Crystal & Space group & System & Method & Remark & Magnetic moment [μB/atom] \\
\hline
Ce2LiO3H & No. 71 & - & PBEsol+SOC & - & 0.21 \\
PdCo2Sc3(110) slab & No. 123 & 8.9 Å thick film & PBEsol & - & 0.00 \\
GaVO3(110) slab & No. 63 & 9.0 Å thick film & PBEsol & not the ground state & 0.27 \\
AlNiCoNb(110) slab & No. 216 & 10.4 Å thick film & LDA & - & 0.00 \\